* Cs₂CuAlCl₅F [P1̄, No. 2]: r2SCAN meta-GGA B_0 8 GPa
* LiBaLaMoO₆ [R3, No. 146]: r2SCAN meta-GGA net spin moment 0.00 Bohr magnetons per atom
* VFeB₆ [Pmmn, No. 59]: a learned potential, on a structure that the potential relaxed and DFT didn't volume after relaxation with a machine-learning interatomic potential instead of DFT 7.47 Å³ per atom, ΔE_f with both energy and relaxation from an ML potential instead of DFT -0.278 eV atom⁻¹, ΔE_MLIP vs. competing phases (MLIP-relaxed, not DFT-relaxed) 68 meV atom⁻¹
* CsDyTe2 [R-3m]: HSE06 hybrid DFT (remark: 4f levels left out) calculated band-gap energy 1.98 eV
* MgNb₂O₄ [Pbcn, No. 60]: HSE06 hybrid DFT calculated minimum direct band gap 2.36 eV, calculated band-gap energy (incl. SOC) 2.22 eV
* Ag₆Mg₃P₄S₁₆ [Pc, No. 7]: r2SCAN+rVV10 formation energy per atom -0.54 eV atom⁻¹
* Hf₅Re₃Hg₃ [P4/nmm, No. 129], (001) surface plane: r2SCAN meta-GGA workfunction 4.26 eV
* Na₃LiMo₆Se₈ [P1̄, No. 2]: r2SCAN meta-GGA formation energy per atom -0.86 eV atom⁻¹
* Li₆MgTe₄ [P6₃mc, No. 186], (0001) surface plane: r2SCAN meta-GGA (remark: perhaps lowered by a distortion) E_surf 0.27 J/m2
* BaCuSi [C2/m], (130) surface: r2SCAN meta-GGA workfunction 2.86 eV
* KNa2Li6Sb3 [Immm]: r2SCAN meta-GGA density 3.24 g/cc, decomposition energy (negative if stable) 31 meV atom⁻¹, cohesive energy 2.34 eV atom⁻¹
* Cs₂BeI₄ [Pnma, No. 62]: r2SCAN+rVV10 shear modulus 7 GPa, Young modulus 17 GPa
* MgRh₂Ge₂ [P3̄m1, No. 164]: HSE06 hybrid DFT calculated band-gap energy 0.00 eV
* Ge₄Te₅ [P3̄m1, No. 164], (011̄2) surface plane: r2SCAN+rVV10 (remark: perhaps lowered by a distortion) E_surf 0.35 J/m2
* Co₃SbTe₃Se₂ [P2₁, No. 4]: r2SCAN meta-GGA shear modulus 55 GPa, Young modulus 137 GPa
* Pb₂CuNb₃O₁₀ [I4₁/amd, No. 141]: r2SCAN meta-GGA cell volume per atom 13.7 Å³ per atom